First-principles data

r2SCAN+rVV10 predicts that the reaction C4H7O* → C3H7* + CO* at a full inhibitor layer of butanoic acid (bound by nPrCOOH → C4H7O* + O* + ½ H2; 3.9 per nm²) on clean molybdenum (110) surface (1.54 nm² surface unit cell) has a C-C distance at the transition state (a bond that the reaction breaks) of 2.26 Å, a lower bound on the transition state's imaginary frequency of 160 cm-1 and a zero-point correction to the activation barrier of -0.06 eV.